First-principles data

With hybrid DFT (HSE06), we obtain for B interstitial near the amorphous Al2O3/amorphous InGa3Zn2O8 interface (1.4 Å into the amorphous InGa3Zn2O8 from interface 2, bonded to 4 O at charge +3, bonded to 1 Ga + 2 O at charge +1) (remark: one site in one model; a metastable level; includes a wider rearrangement of the stack; the defect moves or rebonds away from this site; this method missed its lab check; includes rebonding) a vertical transition level relative to the a-InGa3Zn2O8 valence band maximum, q = +2 → +1 of 3.21 eV, a relaxation energy after the vertical transition from charge +2 to +1 of 1.80 eV and a configuration coordinate displacement ΔQ for the +2/+1 transition of 11.7 amu^½ Å.